Simulation summary

| Compound | Symmetry | Case | Method | Result |
|---|---|---|---|---|
| diamond cubic Si | Fd-3m | Pt on Si's site, charge +1, spin 1/2, about C3v symmetry, nucleus: Si with 4 Si at 2.36 Å, 9.81 Å from the atom with the most spin, mean of 3 alike | DFT-HSE06 | integrated spin magnetization in the atom's Voronoi volume 0.008 electrons; site-projected net spin of p character (PAW sphere) 0.003 electrons |
| 4H-SiC | P63mc | Cl on C's site next to interstitial H, 4H polytype, charge +1, spin 1/2, on the quasi-cubic site of C, about C1 symmetry, nucleus: Si with 4 C at 1.89 to 1.90 Å and 1 Si at 2.61 Å, 2.61 Å from the atom with the most spin | DFT-HSE06 | integrated spin magnetization in the atom's Voronoi volume 0.069 electrons; local s-channel spin population (PAW-sphere projection) 0.003 electrons; site-projected net spin of p character (PAW sphere) 0.005 electrons; d-orbital spin population in the atom's PAW sphere 0.017 electrons |
| baddeleyite-type HfO₂ | - | carbon–carbon defect pair (C_O–C_O), charge -1, spin 1/2, on the O site with 4 Hf at a mean 2.20 Å and the O site with 3 Hf at a mean 2.08 Å, about C1 symmetry, nucleus: Hf with 5 O at 2.03 to 2.21 Å and 2 C at 2.14 to 2.17 Å, 2.14 Å from the atom with the most spin | DD-PBE0 on HSE06 geometries | integrated spin magnetization in the atom's Voronoi volume 0.010 electrons |
| β-Si3N4 | P63/m | Fe on Si's site, charge -2, spin 2, about Cs symmetry, nucleus: Fe with 4 N at 1.95 to 1.97 Å, part of the defect and with the most spin | DFT-HSE06 | integrated spin magnetization in the atom's Voronoi volume 3.577 electrons; local s-channel spin population (PAW-sphere projection) 0.020 electrons; site-projected net spin of p character (PAW sphere) 0.069 electrons; d-orbital spin population in the atom's PAW sphere 3.406 electrons |